{"formula": "O vacancy with 2 N in place of 2 O beside it near the interface of amorphous Al2O3 on bixbyite In2O3(001)", "case": "0.1 angstroms inside the Al2O3 (amorphous) from interface 1", "xc": "TASK", "remark": "one site in one model; a metastable level in HSE06; includes a wider rearrangement of the stack; the same calculation in HSE06 missed its lab check", "ε(+2/+1) − E_VBM of bixbyite In2O3 [eV]": 0.71, "ε(+1/0) − E_VBM of bixbyite In2O3 [eV]": 1.07}